{"formula": "a-Al2O3 with a surface OH coverage of 7.2 per nm²", "case": "reaction [C4H12NSi]* + Mo(CO)6 → [C4H12NSi]Mo(CO)5* + CO at a full inhibitor layer of bis(dimethylamino)dimethylsilane (bound by SiMe2(NMe2)2 + H* → SiC4H12N* + C2H7N; 1.8 per nm²), 1.11 nm² supercell", "xc": "rev-vdW-DF2//r2SCAN+rVV10", "remark": "not checked against measurements; an unconfirmed saddle; one patch of a glass that a learned potential made; the slab has a lower form", "TS energy relative to separated reactants [eV]": 1.41, "ETS − EIS, with the adsorbed state as initial state (IS) [eV]": 1.84}
{"formula": "clean (110) facet of W", "case": "reaction [C2H5S]* + HfCp(NMe2)3 → NMe2* + [C2H5S]Hf(C5H5)(NMe2)2 (HfCp(NMe2)3 = (cyclopentadienyl)tris(dimethylamido)hafnium) at a full inhibitor layer of ethanethiol (bound by EtSH → C2H5S* + ½ H2; 6.1 per nm²), 1.48 nm² supercell", "xc": "rev-vdW-DF2//r2SCAN+rVV10", "remark": "not checked against measurements; from a constrained structure, not a true saddle", "TS energy relative to separated reactants [eV]": 6.14, "ETS − EIS, with the adsorbed state as initial state (IS) [eV]": 6.46}
{"formula": "clean (0001) facet of Ru", "case": "reaction MoO2Cl2 → MoOCl2* + O* at a full inhibitor layer of trimethoxy(propyl)silane (bound by Si(nPr)(OMe)3 → SiC6H15O3* + ½ H2; 1.9 per nm²), 1.57 nm² supercell", "xc": "optB88-vdW//r2SCAN+rVV10", "remark": "not checked against measurements; the inhibitors move aside, over an unknown barrier; the top may be a constrained point on the way into the layer", "TS energy relative to separated reactants [eV]": -0.68, "transition-state destabilization by the inhibitor (positive if raised), inhibited minus uninhibited surface at their respective best sites [eV]": 1.79}
{"formula": "a-SiO2 with a surface OH coverage of 4.1 per nm²", "case": "reaction O-H* + AlMe3 → O-AlMe2* + CH4 (AlMe3 = trimethylaluminium) at a full inhibitor layer of (dimethylamino)trimethylsilane (bound by SiMe3(NMe2) + H* → SiC3H9* + C2H7N; 2.8 per nm²), less one molecule per cell,, 1.45 nm² supercell", "xc": "HSE06-D3(BJ)//r2SCAN+rVV10", "remark": "not checked against measurements; one patch of a glass that a learned potential made; the slab has a lower form", "TS energy relative to separated reactants [eV]": -0.22, "ETS − EIS, with the adsorbed state as initial state (IS) [eV]": 0.72, "transition-state destabilization by the inhibitor (positive if raised), inhibited minus uninhibited surface at their respective best sites [eV]": 0.66, "ΔE_rxn (separated reactants → adsorbed products) [eV]": -2.55, "reaction energy to the fully separated products, referenced to the separated reactants [eV]": -2.33}
{"formula": "bare TiN(100)", "case": "reaction Mo(C6H6)2 → C12H11Mo* + H* (by C-H scission, on the surface's metal atoms) at a full inhibitor layer of bis(dimethylamino)dimethylsilane (bound by SiMe2(NMe2)2 → SiC4H12N* + C2H6N*; 1.1 per nm²), 1.78 nm² cell", "xc": "optB88-vdW//r2SCAN+rVV10", "remark": "not checked against measurements; a structure isn't fully relaxed; from a constrained structure, not a true saddle", "TS energy relative to separated reactants [eV]": 1.19, "transition-state destabilization by the inhibitor (positive if raised), inhibited minus uninhibited surface at their respective best sites [eV]": 0.88}
{"formula": "a-HfO2 with a surface OH coverage of 6.7 per nm²", "case": "reaction O-H* + HfCp2Me2 → O-Hf(C5H5)2Me* + CH4 (HfCp2Me2 = bis(cyclopentadienyl)dimethylhafnium) at a full inhibitor layer of acetylacetone (enol) (bound by Hacac + OH* → C5H7O2* + H2O; 3.3 per nm²), less one molecule per cell,, 1.19 nm² supercell", "xc": "optB88-vdW//r2SCAN+rVV10", "remark": "not checked against measurements; a higher saddle may lie on the way; a spectator ligand has slipped on or left its metal; an unconfirmed saddle; one patch of a glass that a learned potential made", "TS energy relative to separated reactants [eV]": 1.70, "ETS − EIS, with the adsorbed state as initial state (IS) [eV]": 2.50, "transition-state destabilization by the inhibitor (positive if raised), inhibited minus uninhibited surface at their respective best sites [eV]": 2.16}
{"formula": "bare Cu(111)", "case": "reaction Hf(OtBu)4 → C16H35HfO4* + H* (by C-H scission; Hf(OtBu)4 = tetrakis(tert-butoxo)hafnium) at a full inhibitor layer of butylphosphonic acid (bound by BuPO3H2 → PC4H10O3* + ½ H2; 5.4 per nm²), less one molecule per cell,, 1.48 nm² cell", "xc": "r2SCAN+rVV10", "remark": "not checked against measurements; a surface atom is drawn up, over an unknown barrier; from a constrained structure, not a true saddle; the inhibitors move aside, over an unknown barrier; the reference layer relaxed to a lower form", "TS energy relative to separated reactants [eV]": 2.69, "ETS − EIS, with the adsorbed state as initial state (IS) [eV]": 3.46, "transition-state destabilization by the inhibitor (positive if raised), inhibited minus uninhibited surface at their respective best sites [eV]": 3.03}
{"formula": "amorphous Si3N4 with surface densities of 4.3 NH2 and 4.3 NH per nm²", "case": "reaction [C2H3O2]* + Ru(EtCp)(dmpd) → dmpd* + [C2H3O2]Ru(EtCp) (Ru(EtCp)(dmpd) = (2,4-dimethylpentadienyl)(ethylcyclopentadienyl)ruthenium) at a full inhibitor layer of acetic acid (bound by AcOH + NH2* → C2H3O2* + NH3; 4.3 per nm²), less one molecule per cell,, 1.16 nm² supercell", "xc": "HSE06-D3(BJ)//r2SCAN+rVV10", "remark": "not checked against measurements; from a constrained structure, not a true saddle; its edge-sharing tetrahedra may be unusually reactive; one patch of a glass that a learned potential made; the slab has a lower form", "TS energy relative to separated reactants [eV]": 4.19, "ETS − EIS, with the adsorbed state as initial state (IS) [eV]": 5.26}
{"formula": "clean (110) facet of Mo", "case": "reaction Mo(PhEt)2 → Mo(PhEt)* + PhEt* (Mo(PhEt)2 = bis(ethylbenzene)molybdenum) at a full inhibitor layer of aniline (bound by aniline → C6H6N* + ½ H2; 2.6 per nm²), 1.54 nm² supercell", "xc": "rev-vdW-DF2//r2SCAN+rVV10", "remark": "not checked against measurements; a structure isn't fully relaxed; from a constrained structure, not a true saddle; its electronic state is in doubt; the inhibitors move aside, over an unknown barrier", "TS energy relative to separated reactants [eV]": 5.61, "transition-state destabilization by the inhibitor (positive if raised), inhibited minus uninhibited surface at their respective best sites [eV]": 8.51}